We ran PET-OMat-S (machine-learned potential) on HfSi7C8 in P3m1, trigonal and found that its wavenumber of the lowest-lying optical phonon at the Brillouin zone centre (negative if imaginary) is -36.85 1/cm.
When AlLaBaO4 in I4mm, tetragonal is calculated with GGA-PBEsol, the elastic constant C13 is 104.2 GPa, the elastic constant C33 is 233.9 GPa, the elastic constant C44 is 63.33 GPa, the Poisson's ratio (Voigt–Reuss–Hill average) is 0.291, the longitudinal wave velocity of the polycrystalline aggregate is 6.094 km s⁻¹ and the polycrystalline transverse sound velocity is 3.310 km s⁻¹.
We ran SevenNet-l3i5 (machine-learned potential) on Nb2Mo2HfN5 in I4mm, tetragonal and found that its volume per atom is 11 Å3/atom.
We ran r²SCAN on MoTi2HfO8 in Imm2, orthorhombic and found that its formation energy is -3.1 eV atom⁻¹.